r2SCAN+D4 predicts that tetragonal PtS has a net spin moment of 0.00 μ_B/atom.